Computed values

B11 ZrAg (P4/nmm), r2SCAN structure by HSE06 + Boltzmann transport with a constant mean free path (remark: not checked against measurements) → relative resistivity change in a transverse magnetic field (orbital effect, averaged over three axes, B times mean free path of 100 T nm) 0.46 %, relative resistivity change in a transverse magnetic field (orbital effect, averaged over three axes, B times mean free path of 1000 T nm) 21 %, three-axis-averaged longitudinal orbital magnetoresistance at Bλ = 100 T·nm 0.26 %, three-axis-averaged longitudinal orbital magnetoresistance at Bλ = 1000 T·nm 10 %
dissociative ionization of gas-phase CF3NF2 by electron impact to give NF2CF2⁺ + F + 2e⁻, parent molecule: pentafluoromethylamine by CCSD(T)//ωB97X-D3(BJ) → thermochemical threshold Eth(0 K) 14.17 eV
amorphous SiO2 with 4.1 OH per nm², bis(cyclopentadienyl)dimethylhafnium adsorbed on a full inhibitor layer of bis(dimethylamino)dimethylsilane (bound by SiMe2(NMe2)2 + H* → SiC4H12N* + C2H7N; 2.1 per nm²), less one molecule per cell,, 1.45 nm² cell by ωB97M-V//r2SCAN+rVV10 (remark: not checked against measurements; one patch of a glass that a learned potential made; the reference layer relaxed to a lower form; the slab has a lower form) → adsorption energy for molecular (undissociated) adsorption, negative if favorable -0.96 eV
amorphous In-Zn oxide (In:Zn = 1:1), O atom (neighbours Zn at 2.00 Å (which has 4 O), Zn at 2.04 Å (4 O), In at 2.11 Å (5 O), In at 2.29 Å (5 O)), defect-free, quenched sample 4, 1 eV broadening, energy scale calibrated to ZnO's measured peak by LAK with a full core hole on r2SCAN geometries (remark: not checked against measurements; a learned potential made the glass) → O K-edge absorption intensity at the top of peak 1 of 3 (as a cross section) 0.98 Mb, absolute height of the 2nd of 3 peaks in the oxygen K-edge absorption spectrum 0.64 Mb, O K-edge absorption cross section at the 3rd of 3 peaks 0.55 Mb
gas-phase dissociative ionization e⁻ + P(vinyl) → P + C2H3⁺ + 2 e⁻ by ωB97M-V//ωB97X-D3(BJ) (remark: not checked against measurements) → thermochemical threshold Eth(0 K) 12.22 eV
amorphous In-Ga-Zn-O (In:Ga:Zn = 2:1:1), Zn atom (bonded to 4 O; to 5 O without the defect; 2.22 Å from the defect) at an O vacancy (charge 0; the missing O was bonded to 2 In, 1 Ga and 1 Zn; nearest metals Ga at 1.7 Å, In at 2.0 Å, In at 2.2 Å, Zn at 2.2 Å and Zn at 3.1 Å) by DFT (r2SCAN) (remark: not checked against measurements; a learned potential made the glass; it may ionize in a larger cell; with the core hole its sign may differ) → initial-state zinc 1s core-electron binding energy minus its mean value in the film without defects 0.24 eV, Zn 1s binding energy shift without final-state effects, relative to the same atom in the absence of the defect 0.32 eV
layered hexagonal AlN doped with 16.7 cat% Dy, held flat, fully relaxed Al40Dy8N48 supercell, one special quasi-random structure by HSE06 on r2SCAN+rVV10 geometries (remark: not checked against measurements) → energy difference from the wurtzite phase, E − E_wurtzite 247.1 meV per formula unit
BuNH2 adsorbed on TiN(111), with a full layer of NH in the places of the next N, undissociated, 1.08 molecules/nm² by r2SCAN+rVV10 (remark: an idealized termination) → shortest donor-H-to-acceptor distance in N-H···N hydrogen bonds from the surface 2.35 Å
reaction Ir(CH2CHCHCH2)Cp(g) + 9 NH3(g) → Ir(s) + 9 HCN(g) + 29/2 H2(g) by rev-vdW-DF2 (remark: this method missed its lab check, putting depositions too far uphill) → reaction energy (electronic) 17.49 eV, ΔG at 200 °C with each gas at 1 bar 5.54 eV, ΔG at 300 °C with each gas at 1 bar 3.74 eV, ΔG at 400 °C with each gas at 1 bar 1.90 eV
tetragonal Pd2YSi2 (I4/mmm), single-crystalline, (101) top surface, I ∥ [010], specularity parameter p = 0 at all surfaces by r2SCAN + a Boltzmann size-effect model (remark: not checked against measurements; its bulk resistivity comes from a calculation that missed its lab check) → 295 K resistivity of a square nanowire, 5 nm × 5 nm cross-section 56.3 μΩ·cm, 295 K resistivity of a square nanowire, 10 nm × 10 nm cross-section 38.2 μΩ·cm, 295 K resistivity of a square nanowire, 20 nm × 20 nm cross-section 29.1 μΩ·cm
non-crystalline HfOF2, reaction Hf* + F* + HCl(g) → HfCl* + HF(g) at a top Hf atom (originally bonded to 6 F), surface unit cell of 1.39 nm² by RPBE//r2SCAN+rVV10 (remark: not checked against measurements; one site of one small amorphous model) → ligand uptake energy (negative = exothermic) 0.30 eV
Ge-Ge bond cleavage in GeH2F-GeH3 (a cluster model of germanium) by OH⁻ in aqueous solution, 3 extra explicit H2O, [etchant] = 1 M, associative pathway by ωB97M-V/SMD//B3LYP-D4 (remark: this method missed its lab check) → E_elec(RC) rel. to isolated reactants -27.0 kJ mol⁻¹, electronic energy of the first intermediate (adduct) relative to the separated reactants -77.0 kJ mol⁻¹, ΔEel(separated reactants → IM2, bond broken and new group on the central atom) -5.5 kJ mol⁻¹, E_elec(TS3, H transfer) − ΣE_elec(isolated reactants) 31.3 kJ mol⁻¹, ΔEel(separated reactants → product complex) -73.7 kJ mol⁻¹
Si-doped wurtzite GaN with Si on 6.25% of cation sites and charge-compensating vacancies on 2.08% of cation sites, single-domain, fully relaxed Ga44Si3N48 supercell, one special quasi-random structure by r2SCAN+rVV10 (remark: this method missed its lab check) → 33 component of the piezoelectric strain tensor d 2.7 pm/V, 31 component of the piezoelectric strain tensor d -1.4 pm/V, 15 component of the piezoelectric strain tensor d -3.3 pm/V, effective d33,f of a film clamped by its substrate, along c 2.06 pm/V
a-Al2O3 with a surface OH coverage of 7.2 per nm², reaction BuPO3H2 → O2P(OH)Bu* + H* (by O-H scission; BuPO3H2 = butylphosphonic acid), 1.11 nm² surface unit cell by r2SCAN+rVV10 (remark: this method missed its lab check on barriers; one patch of a glass that a learned potential made; other bonds change too; the slab has a lower form) → Ea from the adsorbed state 0.83 eV, ETS − E(separated reactants) -1.78 eV
normal O site near the interface of an amorphous HfO2 film on amorphous InGaZn4O7, 2.7 Å into the amorphous InGaZn4O7 from interface 1, total charge +1, reaction: O-H → H on another O, sought towards the channel's middle by r2SCAN + transition-state theory with a kT/h prefactor (remark: one path at one site in one model; not checked against measurements) → lg(kf/s⁻¹), ZPE-corrected, at 125 °C 9.6, lg(kf/s⁻¹), ZPE-corrected, at 400 °C 11.2, decadic logarithm of the ZPVE-corrected rate constant of the reverse reaction in s⁻¹ at 125 °C 10.1, decadic logarithm of the ZPVE-corrected rate constant of the reverse reaction in s⁻¹ at 400 °C 11.5
one B atom filling a monovacancy 4.3 Å beneath the Rh(111) surface, B displaced from the lattice site after relaxation by BEEF-vdW on rescaled rev-vdW-DF2 geometries (remark: the same calculation in rev-vdW-DF2 missed its lab check on pure metals) → ΔE for host + BH3(g) → host with B in place of one Rh + 3/2 H2(g) + Rh(s) 0.34 eV
non-crystalline InGaZnO4 formed by cooling at 270 kelvin per picosecond, O atom (bonded to 3 In and 1 Ga at 1.89 to 2.27 Å), sample 5, generated by quenching, no defect introduced by HSE06 on r2SCAN geometries (remark: such values missed their lab check; a learned potential made the glass; the sign means little, as η is near 1) → NQCC C_Q for ¹⁷O -2.10 MHz
LaF3 (0001), ligand transfer F* + Al(CH3)3 → CH3* + AlF(CH3)2, which hands CH3 to a top La atom (originally bonded to 9 F), surface unit cell of 1.33 nm² by r2SCAN+rVV10 → zero-point correction to the activation barrier from the adsorbed state -0.01 eV, zero-point contribution to the energy of the transition state above the separated reactants 0.05 eV, zero-point correction to the adsorption energy before reaction 0.07 eV
bixbyite indium oxide (Ia-3), F_i-F_i associate, charge -1, spin 1/2, about C1 symmetry, nucleus: In with 1 F at 2.16 Å and 6 O at 2.16 to 2.26 Å, 2.16 Å from the atom with the most spin by PBEsol on HSE06 geometries → quadrupolar coupling constant CQ of ¹¹⁵In -113 MHz, atomic spin population (Voronoi partitioning) -0.004 electrons
rutile TiO2, (001) film at -1% biaxial strain, space group P42/mnm by r2SCAN+rVV10 (remark: not checked against measurements) → mean Ti–X distance (X = bonded atom) 1.948 Å, shortest nearest-neighbour bond length at Ti sites 1.946 Å, effective number of neighbours coordinating titanium 6, Δr_max(Ti) from the ideal site 0.00 Å, Δr_max(O) from the ideal site 0.01 Å
non-crystalline SiCN hydrogenated to 39 at.% H (cell formula Si36N22C28H54), one HF molecule, at the bottleneck of one simulation cell, centered 1.35 Å from the nearest atom of the unperturbed glass, shortest guest–host contact H···N 1.97 Å by transition-state theory on r2SCAN+rVV10 (remark: not checked against measurements; the glass is a bond-switching model; for the intact gas, which may also react with the glass; what the saddle joins is unconfirmed; the barrier is only a lower bound for its path; a lower path may be missing; uncertain by an order of magnitude or more; a real film may be far more permeable) → log₁₀[P/(mol m⁻¹ s⁻¹ Pa⁻¹)] (that cell, dilute gas, 200 °C) -20.3, log₁₀[P/(mol m⁻¹ s⁻¹ Pa⁻¹)] (that cell, dilute gas, 400 °C) -18.7
otherwise clean mixed-dimer GaP(001)-(2×4) surface, reaction H2(g) + CH3* → H* + CH4(g) (exchange with a surface group; the molecule's H atom bonds to the surface group's C atom, and the rest of the molecule stays on the surface) at a surface Ga atom, neighbouring P capped by H, 2.36 nm² simulation cell by r2SCAN+rVV10 (remark: not checked against measurements) → binding energy before reaction (negative if bound) -0.05 eV, energy of the separated products relative to the separated reactants -0.40 eV, ΔE_rxn from the separated reactants to the adsorbed products, prior to desorption -0.51 eV, energy of desorption of the gaseous product 0.12 eV
clean (111) surface of platinum, one impact of a neutral 6.8 eV Xe atom, incidence angle 45° from the surface normal, impact parameters 1.37 and 0.74 Å to two top-layer Pt atoms, slab at 0 K, at peak force on the projectile by PBEsol on r2SCAN geometries (remark: not checked against measurements; one trajectory, not a mean) → potential energy U, with U = 0 for the slab at rest and the projectile infinitely far away 2.17 eV
the aqueous cleavage of the Si-O bond of Si(CH3)(OH)2-OSiH3 (a cluster model of a low-k organosilicate) by water (helped by NH3), 3 further explicit waters, etchant at 1 mol/L, associative path by PBE0-D3(BJ)/SMD//B3LYP-D4 (remark: this method missed its lab check) → Gibbs free energy of the reactant complex relative to the separated reactants at 25 °C 9.3 kJ mol⁻¹, G_rel of the Si–O bond-forming, H-transfer transition state TS1 (25 °C, zero at separated reactants) 60.6 kJ mol⁻¹, Gibbs energy of the addition intermediate at 25 °C measured from the isolated reactants 61.7 kJ mol⁻¹, Gibbs free energy of TS2 (Si–O bond cleavage) relative to the separated reactants at 25 °C 67.1 kJ mol⁻¹, relative Gibbs energy of the post-reaction complex (25 °C, separated reactants as zero) 15.0 kJ mol⁻¹